Computed values

| Crystal | Space group | System | Theory | Remark | E_surf [J/m²] |
|---|---|---|---|---|---|
| tetragonal ordered KBr0.5I0.5(110) | P4/mmm, No. 123 | 5.9 Å slab | GGA-PBE | - | 0.12 |
| FeCoNi | Imm2 | (010) surface, 7.0 Å film | GGA-PBEsol | - | 2.80 |
| orthorhombic PtNiGeSi(100) | Pmn2_1, No. 31 | 3.5 Å slab | GGA-PBE | doubtful: it includes the strain energy of another functional's geometry | 1.18 |
| zinc-blende CdS | F-43m | (110) surface, 18.5 Å film | r²SCAN | - | 0.47 |
| GeSiO4 | Pc | (010) surface, 15.3 Å film | PBE+D3 | doubtful: it includes the strain energy of another functional's geometry | 1.73 |
| BaZrFe4P4 | C2/m | (010) surface, 7.7 Å film | GGA-PBEsol | doubtful: it includes the strain energy of another functional's geometry | 1.66 |
| orthorhombic Ta3CN2(010) | Imm2, No. 44 | 4.5 Å slab | GGA-PBE | doubtful: it includes the strain energy of another functional's geometry | 3.57 |
| orthorhombic Ti2NbCN2(001) | Immm, No. 71 | 9.1 Å slab | GGA-PBEsol | - | 2.67 |
| tetragonal Sr2GaTaO6(100) | I4/m, No. 87 | 8.3 Å slab | GGA-PBEsol | - | 1.34 |
| trigonal Al3SbAs2(11-20) | P3m1, No. 156 | 8.3 Å slab | GGA-PBEsol | doubtful: it includes the strain energy of another functional's geometry | 0.67 |
| rhombohedral ScGaO3(11-20) | R-3, No. 148 | 5.2 Å slab | DFT-LDA | doubtful: it includes the strain energy of another functional's geometry | 1.61 |
| L10 AuCu(110) | - | 6.0 Å slab | WC | doubtful: it includes the strain energy of another functional's geometry | 1.41 |